First-principles data

## antiperovskite Y3AlC, holes in the valence band
r2SCAN with spin–orbit coupling results
remark: The undoped crystal's own electrons and holes change the coefficient by 10 μV/K or more up to 10²⁰ per cm³ at 300 K, up to 10²¹ at 600 K and up to 10²¹ at 900 K, and the second set's often at heavier doping and lower temperature too. Those values, of which some even have their sign reversed, hang on the overlap, and on giving electrons and holes the same relaxation time. r2SCAN can close a real gap. HSE06 gives these bands no gap
Seebeck coefficient at 300 K (doping 1e+18 per cm³): -34 μV/K
Seebeck coefficient at 300 K (doping 1e+19 per cm³): -32 μV/K
Seebeck coefficient at 300 K (doping 1e+20 per cm³): -7 μV/K
Seebeck coefficient at 300 K (doping 1e+21 per cm³): 50 μV/K

## LaAgMo2O8 in I-4
r²SCAN results
remark: without LO-TO splitting
highest zone-center phonon frequency: 893 cm-1

## BaCuTiS3 in Cmcm
r²SCAN results
mean on site force constant (Ba): 72 N/m
mean on site force constant (Cu): 83 N/m
mean on site force constant (Ti): 95 N/m
mean on site force constant (S): 118 N/m

## GaCr3VTe8 in R3m
r2SCAN+rVV10 results
formation energy: -0.44 eV/atom

## NbO2F in Ima2
r²SCAN results
mean longitudinal polar phonon: 83 meV

## BiMnO(AsO4) in P-1
r2SCAN+U results
remark: without LO-TO splitting
highest zone-center phonon frequency: 828 cm-1

## Li4(BH4)(NH2)3 in I2_13
r²SCAN results
remark: signs depend on the cell's orientation
piezoelectric stress coefficient (e14): -0.04 C/m²

## SrMn3(CO3)4 in R32
r2SCAN+U results
remark: has imaginary modes
most imaginary phonon frequency: -37 cm-1
highest phonon frequency: 1581 cm-1
highest longitudinal phonon frequency at gamma: 1580 cm-1

## CuAlGeTe4 in I-4, at a temperature of 300 K
r2SCAN+rVV10 results
frequency below which heat is carried in 100 nm grains (50%): 43 cm-1
frequency below which heat is carried in 100 nm grains (90%): 74 cm-1

## CaBe2P2 in P-3m1
r2SCAN with spin–orbit coupling results
remark: The undoped crystal's own electrons and holes change the coefficient by 10 μV/K or more up to 10¹⁸ per cm³ at 900 K, and the second set's often at heavier doping and lower temperature too. Those values hang on the gap, and on giving electrons and holes the same relaxation time. r2SCAN usually makes a gap too narrow. HSE06 gives these bands a gap of 1.36 eV
undoped carriers of each sign (600 K): 6.9e+15 per cm³
undoped carriers of each sign (900 K): 3.2e+17 per cm³

## PtGeSe4 in C2/m
HSE06 with spin–orbit coupling results
undoped Seebeck coefficient (best conducting, 600 K): 618 μV/K
undoped Seebeck coefficient (best conducting, 900 K): 420 μV/K
undoped Seebeck coefficient (second, 600 K): -195 μV/K
undoped Seebeck coefficient (second, 900 K): -105 μV/K
undoped Seebeck coefficient (third, 600 K): -279 μV/K
undoped Seebeck coefficient (third, 900 K): -124 μV/K

## AgCuIn2Te4 in I-42m
r2SCAN+rVV10 results
rms displacement at 298 K (Ag, c): 0.187 Å
rms displacement at 298 K (Ag, perpendicular to c): 0.160 Å
rms displacement at 298 K (Cu, c): 0.147 Å
rms displacement at 298 K (Cu, perpendicular to c): 0.145 Å
rms displacement at 298 K (In, c): 0.129 Å
rms displacement at 298 K (In, perpendicular to c): 0.125 Å

## Ba4Hf3S10 in I4/mmm
r2SCAN with spin–orbit coupling results
remark: The undoped crystal's own electrons and holes change the coefficient by 10 μV/K or more up to 10¹⁹ per cm³ at 900 K, and the second set's often at heavier doping and lower temperature too. Those values hang on the gap, and on giving electrons and holes the same relaxation time. r2SCAN usually makes a gap too narrow. HSE06 gives these bands a gap of 1.43 eV
undoped carriers of each sign (600 K): 1.1e+16 per cm³
undoped carriers of each sign (900 K): 4.4e+17 per cm³

## BiWO4F in C2/m
r²SCAN results
isochoric specific heat at 298 K: 0.291 J/(g K)

## Cu2MnSiTe4 in I-42m, at a temperature of 300 K
r2SCAN+rVV10 results
median free path (heat carriers): 110 nm
median speed (heat carriers): 1.9 km/s
median lifetime (heat carriers): 59 ps

## KAs4O6I in P6/mmm, at a temperature of 300 K
r2SCAN+rVV10 results
median speed (heat carriers along the best direction): 2.5 km/s
median lifetime (heat carriers along the best direction): 1.9 ps